Computed values

non-crystalline InGaZnO<sub>4</sub>, O atom (bonded to 1 In and 2 Ga; 2.65 Å from the defect) at interstitial H (charge -1; as H on metal; nearest metals Ga at 1.7 Å, Zn at 1.7 Å, Ga at 3.0 Å, In at 3.3 Å and Ga at 3.4 Å) | r²SCAN (remark: such values missed their lab check; a learned potential made the glass; the structure isn't a minimum in HSE06; usually not the lowest form at this charge) | oxygen-17 quadrupolar coupling C_Q: 3.60 MHz | electric-field-gradient (EFG) asymmetry η: 0.15